Simulation summary

formula  symmetry  system  functional  remark  result
2H-tungsten diselenide  -  point defect Ru_W  DD-RSH-CAM  less sure for a partly filled d or f shell; a lower state may be missing  charge-state transition level (1-/0) referenced to the VBM 1.27 eV; charge-state transition level (1-/0) under the CBM 0.24 eV
3C-silicon carbide  F-43m, No. 216  point defect Li_C  DD-RSH-CAM  a charge may not be stable  charge-state transition level (1-/0) referenced to the VBM 2.42 eV; charge-state transition level (1-/0) under the CBM 0.02 eV
baddeleyite-type hafnium oxide  -  point defect N_i, overall spin moment 0 μB when the defect charge is +3, 1 μB when it is +2  hybrid DFT (HSE06)  -  charge-state transition level (2+/3+) referenced to the VBM 0.94 eV; charge-state transition level (2+/3+) under the CBM 4.78 eV
beta-Si3N4  P63/m  N on Si's site, net spin 1 μB at charge 0 and 0 μB at charge -1, in a metastable form at charge -1  HISS  this method missed its lab check  charge-state transition level (1-/0) referenced to the VBM 2.73 eV; charge-state transition level (1-/0) under the CBM 3.90 eV
free-standing 2H-MoS2 monolayer with Fe at the Mo site  -  -  hybrid DFT (HSE06)  such values missed their lab check  charge-state transition level (1+/2+) referenced to the VBM -0.55 eV; charge-state transition level (1+/2+) under the CBM 2.78 eV; Fermi-level position of the +2/+1 charge-state transition, with the vacuum level as zero -6.93 eV; charge-state transition level (0/1+) referenced to the VBM 0.50 eV; charge-state transition level (0/1+) under the CBM 1.72 eV; Fermi-level position of the +1/0 charge-state transition, with the vacuum level as zero -5.87 eV